An isolated sheet of Cd1 Cl1 Hg1 P1 (No. 160) (1 layer) was studied in r2SCAN+D3(BJ) (remark: doubtful: the k-mesh, or the interpolation on it, may be too coarse), where its work function equals 4.1 eV. Within PBE, the (100) surface of NbGa3 (I4/mmm) (3.8 Å film) is found to have a work function of 3.7 eV. Within r²SCAN, Hf1 O4 W1 (1 0 0) (No. 31) (7.6 Å film) is found to have a work function of 2.8 eV. Heusler FeCo2Ge (1 1 0) (4.1 Å film) was studied in PBE, where its work function equals 4.6 eV.